Calculated properties

Crystal	Symmetry	Case	Method	Calculated direct band gap [eV]
In2Ga2AlP5	Imm2	-	TPSS	1.428
trigonal AgCuBr2	P3m1, no. 156	-	DFT (PBE)	0.394
Cd3SSeTe	Imm2	(100) surface, 4.4 Å film	HSE06@PBE	2.327
trigonal Hg2SeTe	P3m1, no. 156	(11-20) surface plane, 9.1 Å film	HSE06 hybrid DFT	1.333